DFT results

compound  space group  system  measured  method  remark  result
scheelite ZrGeO4  -  -  -  HSE06  -  calculated widest gap near the Fermi level 5.772 eV; calculated gap between filled and empty levels 5.772 eV
MgSnP  -  (100) film, about 9 Å thick (on the ordered crystal's own axes)  -  rVV10  -  work function 3.75 eV
CdAs2  I4122  W substituting for Cd, 1 in 8  -  BLYP  doubtful: it includes the strain energy of another functional's geometry  substitution energy 3.43 eV
HfO2  P42/nmc, no. 137  (101) face, thickness t = 5.8 Å  HfO2 (phase not stated): electron affinity 2.7 eV  HSE06  -  electron affinity 1.72 eV
NpAsS  P4/nmm  neutral H interstitial, 24-atom cell  -  HSE06  -  density of states within about 0.4 eV of the Fermi level 0.306 states/eV per atom; spin polarisation near the Fermi level 64.37 %; net spin moment of the cell 30.58 μB; largest spin moment on one atom 3.445 μB
Sr2N2I  P-1, no. 2  -  -  HSE06  -  density of states within about 0.4 eV of the Fermi level 0.227 states/eV per atom
ordered MgSe0.5Te0.5  R-3m, no. 166  (11-20) face, thickness t = 6.0 Å  -  HISS  -  calculated smallest direct gap 0.922 eV
In3Ga3P5As  P3m1, no. 156  neutral phosphorus-on-gallium antisite defect (site 2 of 3), 36-atom supercell  -  r²SCAN  -  net spin moment of the cell 0.000 μB; largest spin moment on one atom 0.000 μB
Ba3ZrCr2O9  P-3m1, no. 164  neutral lithium at an interstitial site, 30-atom supercell  -  HSE06  -  density of states within about 0.4 eV of the Fermi level 0.083 states/eV per atom; spin polarisation near the Fermi level 100 %; net spin moment of the cell 9 μB; largest spin moment on one atom 2.248 μB
LaBi3In4O12  Pm, no. 6  -  -  PBEsol  -  mean electron mass 0.97 m_e
Mg2LaSnGe  I4mm  -  -  PET-MAD-S 1.6 (machine-learned potential)  without LO-TO splitting  top optical phonon 278 cm-1
Ba2Cd2As3  C2/m  neutral As vacancy (7-fold site), 42-atom cell, from the pure elements  -  r²SCAN  -  defect formation energy 2.79 eV
Cu3Au-type CrPt3  -  indium-for-chromium substitution, 1 out of 8  -  r²SCAN+rVV10  -  substitution energy -0.27 eV
Ge3Si4C3  Cm, no. 8  -  -  OFR2  doubtful: it includes the strain energy of another functional's geometry  energy of formation 0.22 eV/atom
Sc3Pd2  P4/mmm, no. 123  (110) face, thickness t = 9.2 Å  -  r²SCAN  -  density of states within about 0.2 eV of the Fermi level 0.902 states/eV per atom
HfPt7  I4/mmm, no. 139  (100) face, thickness t = 5.9 Å  -  PBEsol  -  surface energy 2.38 J/m2
Ni3GeSi  P-6m2, no. 187  (11-20) face, thickness t = 5.7 Å  -  PBEsol  -  density of states within about 0.2 eV of the Fermi level 0.577 states/eV per atom
Ba4Zn3F14  P-62m, no. 189  -  -  MS-B86bl  -  calculated band gap 5.44 eV
Si7C3  Cm, no. 8  antimony-for-silicon substitution (site 4 of 7), 1 out of 21  -  SG4  -  density of states within about 0.4 eV of the Fermi level 0.167 states/eV per atom
CdZn3Te4  R3m  -  -  HSE06  -  volume 30.5 Å³/atom
CaMgS2  Cmcm  -  -  SG4  doubtful  hole mass (harmonic mean over directions) 0.496 m_e
TiCo2Al  Imm2, no. 44  (100) face, thickness t = 9.2 Å  -  HSE06  -  calculated band gap 0.00 eV
GaAl2PSb2  Cm, no. 8  silicon-for-phosphorus substitution, 1 out of 6  -  PBEsol  -  substitution energy 1.65 eV
TiGa2  -  (001) thin film, thickness: approx. 12 Å  -  PBEsol  -  lattice constant a 3.881 Å; lattice constant b 3.881 Å; mean distance to the nearest neighbour 2.675 Å; height between the outermost atoms 10.47 Å
CaMg3O12  C2  -  -  MACE-MPA-0+D3(BJ) (machine-learned potential)  -  bulk modulus 103 GPa
Ti3NiAg2Al15  Cm, no. 8  -  -  rev-vdW-DF2  doubtful: it includes the strain energy of another functional's geometry  energy of formation -0.13 eV/atom
Fe5CoRh2  I4/mmm, no. 139  -  -  LDA  -  net moment 2.16 μB/atom
GeTiTe3  -  neutral Ti vacancy in a sheet, 30-atom cell  -  r²SCAN+D3(BJ)  -  work function 5.08 eV
TaPt  Pmma, no. 51  (110) face, thickness t = 9.5 Å  -  r²SCAN+rVV10  -  surface energy 2.91 J/m2
MnPt2O6  P-31m  -  -  PBEsol+SOC  -  largest spin moment on one atom 2.776 μB; largest orbital moment on one atom, in size 0.022 μB
RuAl2  I4/mmm, no. 139  manganese-for-aluminum substitution, 1 out of 32  -  HSE06  doubtful: the moment doesn't fit the electron count, so bands are partly filled on this k-mesh  calculated gap between filled and empty levels 0.000 eV; net spin moment of the cell 5 μB; largest spin moment on one atom 4.241 μB
ScHf4N4  I4/m, no. 87  -  -  OFR2  -  density of states within about 0.2 eV of the Fermi level 0.339 states/eV per atom